formula; space group; case; functional; remark; result
Pd6AuSb2(010) slab; C2/m; 6.2 Å thick film; DFT-PBEsol; -; density of states within about 0.2 eV of the Fermi energy 0.591 states/eV per atom
Co3Ga2Al(110) slab; P4/mmm; 6.0 Å thick film; r2SCAN+rVV10; -; density of states within about 0.2 eV of the Fermi energy 0.781 states/eV per atom
Nb4V2C3(10-10) slab; P31m; 13.7 Å thick film; DFT-PBEsol; -; density of states within about 0.2 eV of the Fermi energy 0.637 states/eV per atom
MgWRh2(110) slab; P4/mmm; 10.1 Å thick film; DFT-PBEsol; -; density of states within about 0.2 eV of the Fermi energy 0.623 states/eV per atom
SrAuZn3(100) slab; I4mm; 4.3 Å thick film; DFT-PBEsol; doubtful; density of states within about 0.2 eV of the Fermi energy 0.396 states/eV per atom
Ti3Ga; -; (111) slab, thickness ≈ 9 Å, Au substituted for the outermost Ga; WC; -; "density of states within about 0.2 eV of the Fermi energy 1.278 states/eV per atom; spin polarization near the Fermi level -0.95 %; largest on-site spin moment 0.220 μ_B"
Zr4RuAlC2; P-6m2; (11-20) surface, 8.1 Å film; DFT-r2SCAN; -; density of states within about 0.2 eV of the Fermi energy 0.605 states/eV per atom
YAl; -; (001) film, about 11 Å thick, with In for the outermost Al; DFT-PBEsol; -; density of states within about 0.2 eV of the Fermi energy 0.862 states/eV per atom
Ge2Te3; R-3m; nanosheet, 1 layer thick; DFT (LDA); -; density of states within about 0.2 eV of the Fermi energy 0.573 states/eV per atom
HfTiN(11-20) slab; P3m1; 15.5 Å thick film; r2SCAN+SOC; -; density of states within about 0.2 eV of the Fermi energy 0.717 states/eV per atom
Ru2IrO6; -; (0001) slab, film thickness ~8 Å, {111}-oriented with respect to the parent cubic axes; DFT-HSE06; -; density of states within about 0.2 eV of the Fermi energy 0.121 states/eV per atom
CoNiCu4(010) slab; Cm; 3.7 Å thick film; DFT-PBEsol; -; "density of states within about 0.2 eV of the Fermi energy 0.993 states/eV per atom; largest on-site spin moment 1.860 μ_B"
Ag4CuIn3(11-20) slab; P3m1; 4.6 Å thick film; DFT-HSE06; doubtful; density of states within about 0.2 eV of the Fermi energy 0.341 states/eV per atom
BaSr2Ag6(10-10) slab; P6/mmm; 14.2 Å thick film; DFT-HSE06; doubtful; density of states within about 0.2 eV of the Fermi energy 0.297 states/eV per atom
VMoP2; P-3m1; (10-10) surface, 5.4 Å film; vdW-DF3-opt1; -; density of states within about 0.2 eV of the Fermi energy 0.696 states/eV per atom
UCuGa; P6_3/mmc; -; DFT (LDA); -; "density of states within about 0.2 eV of the Fermi energy 1.449 states/eV per atom; spin polarization near the Fermi level 29.38 %; largest on-site spin moment 1.665 μ_B"
HfGeTe; P4/nmm; -; DFT-PBEsol; -; density of states within about 0.2 eV of the Fermi energy 0.210 states/eV per atom
Cr3Ru(110) slab; P4/mmm; 8.0 Å thick film; r2SCAN+rVV10; doubtful: the run may have ended in a false, metastable or unconverged electronic or spin state; "density of states within about 0.2 eV of the Fermi energy 0.992 states/eV per atom; spin polarization near the Fermi level 67.39 %; largest on-site spin moment 3.684 μ_B"
Ba3Ag2Sn2; C2/m; -; DFT-r2SCAN; -; density of states within about 0.2 eV of the Fermi energy 0.571 states/eV per atom
FeAs4(001) slab; C2/m; 13.9 Å thick film; DFT-HSE06; -; density of states within about 0.2 eV of the Fermi energy 0.198 states/eV per atom
PtNb2Te6; C2/m; nanosheet, 1 layer thick; BEEF-vdW; -; density of states within about 0.2 eV of the Fermi energy 0.254 states/eV per atom
HfIrSn; F-43m; -; DFT-PBEsol; -; "density of states within about 0.2 eV of the Fermi energy 1.318 states/eV per atom; average band velocity magnitude at E_F 2.618 10⁵ m/s; Hill-averaged shear modulus G_H 47.44 GPa; Hill-averaged Young's modulus 129.4 GPa; elastic stiffness coefficient c11 232.3 GPa; elastic stiffness coefficient c12 122.0 GPa"
Au4InGa2(10-11) slab; R-3m; 10.9 Å thick film; DFT (LDA); -; density of states within about 0.2 eV of the Fermi energy 0.348 states/eV per atom
Au4Al; Cmmm; (010) surface, 9.7 Å film; r2SCAN+SOC; -; density of states within about 0.2 eV of the Fermi energy 0.325 states/eV per atom
BaRuP; P4/nmm; -; vdW-DF2; -; "density of states within about 0.2 eV of the Fermi energy 0.628 states/eV per atom; Hill-averaged shear modulus G_H 19.12 GPa; Hill-averaged Young's modulus 48.64 GPa; elastic stiffness coefficient c11 101.3 GPa; elastic stiffness coefficient c12 31.28 GPa; elastic stiffness coefficient c13 14.60 GPa"
SrMg5In2; Immm; -; DFT-HSE06; -; density of states within about 0.2 eV of the Fermi energy 0.339 states/eV per atom
PdZn3; Pm-3m; -; DFT-HSE06; -; "density of states within about 0.2 eV of the Fermi energy 0.236 states/eV per atom; average band velocity magnitude at E_F 14.07 10⁵ m/s"
ordered Hf0.2Zr0.8Zn(110) slab; P4/mmm; 9.3 Å thick film; SOGGA; -; density of states within about 0.2 eV of the Fermi energy 0.900 states/eV per atom
SnMoSe4; Cm; sheet, 1 layer; r2SCAN+rVV10; -; density of states within about 0.2 eV of the Fermi energy 0.342 states/eV per atom
Hf2NbMoC4(11-20) slab; R3m; 8.0 Å thick film; r2SCAN+D3(BJ)+SOC; -; density of states within about 0.2 eV of the Fermi energy 0.327 states/eV per atom
Ta4CN3; P-6m2; -; DFT (LDA); -; density of states within about 0.2 eV of the Fermi energy 0.347 states/eV per atom
BaIn(001) slab; Cmcm; 8.2 Å thick film; DFT-r2SCAN; -; density of states within about 0.2 eV of the Fermi energy 0.625 states/eV per atom